- monoclinic Na₅CmO₅ [C2/m, #12]: r2SCAN meta-GGA ΔH_f (incl. SOC) -1.957 eV atom⁻¹, N(E_F) with SOC 0.22 per eV per atom
- tetragonal Ba₂Cu₃CmO₆ [P4/mmm, #123]: r2SCAN meta-GGA ΔH_f (incl. SOC) -2.054 eV atom⁻¹, N(E_F) with SOC 0.15 per eV per atom